Task: estimate the r²SCAN result for Sc on Hf's site next to interstitial Cu in monoclinic HfO2 (P21/c) (net spin 1 μB at charge +1 and 0 μB at charge 0) (remark: the host also self-traps holes; such energies were too low in their lab check).
Answer: vertical emission energy if radiative (hole capture at charge 0) 0.56 eV and vertical photoionization energy (hole release from charge +1) 3.34 eV